First-principles data

bare α-Al2O3(1-102), ordered monolayer of the phosphonic acid C10H6F17O3P (R-PO(OH)2 → RPO3H* + H*, R = 1H,1H,2H,2H-perfluorodecyl, H* on a surface anion) / r²SCAN+rVV10 on rev-vdW-DF2 geometries (remark: not checked against measurements; a small difference, which magnifies errors; at one density or more, protons moved, so the layer isn't quite the equation's product) / ΔE_rxn per additional molecule for a coverage change from 2.05 to 2.74 nm⁻² (exothermic if negative) -5.2 eV / ΔE_rxn per additional molecule for a coverage change from 2.74 to 3.08 nm⁻² (exothermic if negative) -5.3 eV
bare Pt(111), ordered monolayer of the phosphonic acid C4H11O3P (R-PO(OH)2 → RPO3H* + ½ H2, R = butyl) / optB88-vdW on rev-vdW-DF2 geometries (remark: not checked against measurements; a small difference, which magnifies errors; at one density or more, includes a rearrangement of the surface) / ΔE_rxn per additional molecule for a coverage change from 4.28 to 5.00 nm⁻² (exothermic if negative) -1.6 eV
Al(111) (clean surface), ordered monolayer of the alkyne C12H5F17 (R-C≡CH → RCC* + ½ H2, R = 1H,1H,2H,2H-perfluorodecyl) / rev-vdW-DF2 (remark: not checked against measurements; a thicker slab binds a little more weakly; a small difference, which magnifies errors) / ΔE_rxn per additional molecule for a coverage change from 2.42 to 2.90 nm⁻² (exothermic if negative) -1.1 eV / ΔE_rxn per additional molecule for a coverage change from 2.90 to 3.63 nm⁻² (exothermic if negative) -0.9 eV
bare tetragonal SrTiO3(001), SrO-ended, ordered monolayer of the sulfonic acid C12H26O3S (R-SO3H → RSO3* + H*, R = dodecyl, H* on a surface anion) / optB88-vdW on rev-vdW-DF2 geometries (remark: not checked against measurements; a small difference, which magnifies errors) / ΔE_rxn per additional molecule for a coverage change from 2.20 to 3.30 nm⁻² (exothermic if negative) -4.4 eV / ΔE_rxn per additional molecule for a coverage change from 3.30 to 4.95 nm⁻² (exothermic if negative) -3.4 eV